First-principles data

The etch step (*Ge)(*GeH)2GeF + HF(g) + H2O(g) → (*GeH)2GeF2 + *GeH + H2O(g) (HF breaking the Ge-Ge back bond, with H2O as the proton's relay) on H-terminated Ge(110) (one H per surface Ge atom) (1.36 nm² cell) was studied in RPBE//r2SCAN+rVV10 (remark: r2SCAN+rVV10 missed its lab check on barriers; a higher saddle may lie on the way; a lower path may exist), where its activation barrier (from the adsorbed state) equals 2.11 eV, its transition-state energy (relative to the separated reactants) equals 1.64 eV and its reverse barrier (from the adsorbed products) equals 1.04 eV. Within r2SCAN+rVV10, the etch step (*N)Si(OH)3 + H2O(g) → *NH + Si(OH)4(g) (H2O breaking the last Si-N back bond, with a neighbouring group of the surface as the proton's relay; once the site has reacted with 2 H2O) on amorphous Si<sub>3</sub>N<sub>4</sub> with NH<sub>2</sub> and NH surface densities of 4.3 and 4.3 nm⁻² (at the Si that starts bonded to O at 1.63, O at 1.64, O at 1.64 and N at 1.71 Å, whose 1.71 Å bond breaks, 1.16 nm² cell) (remark: this method missed its lab check on barriers; a lower path may exist; its edge-sharing tetrahedra may be unusually reactive; one patch of a glass that a learned potential made; one site of one small amorphous model; the surface is metastable, as it has a lower form) is found to have an activation barrier (from the adsorbed state) of 3.75 eV, a transition-state energy (relative to the separated reactants) of 3.06 eV and a reverse barrier (from the adsorbed products) of 3.51 eV. Within rev-vdW-DF2//r2SCAN+rVV10, the etch step (*O)SiF3 + HCl(g) + NH3(g) → *OH + NH3(g) + SiClF3(g) (HCl breaking the last Si-O back bond, with NH3 as the proton's relay; once the site has reacted with 2 HF) on α-cristobalite SiO<sub>2</sub> cut along the (101) plane and hydroxylated to 4.9 Q³ Si–OH groups per nm² (1.63 nm² cell) (remark: r2SCAN+rVV10 missed its lab check on barriers; a higher saddle may lie on the way; a proton is already shared or passed in the adsorbed state; the saddle covers only a later part of the step) is found to have an activation barrier (from the adsorbed state) of 1.53 eV. Within RPBE//r2SCAN+rVV10, the etch step (*Si)2(*SiI)SiI + HF(g) → (*Si)2(*SiI)SiF + HI(g) (HF replacing I) on Si(100)-(2×1):I with one I per dimer atom (1.18 nm² cell) (remark: r2SCAN+rVV10 missed its lab check on barriers; includes the strain of a crowded layer) is found to have an activation barrier (from the adsorbed state) of 1.40 eV, a transition-state energy (relative to the separated reactants) of 1.34 eV and a reverse barrier (from the adsorbed products) of 2.12 eV.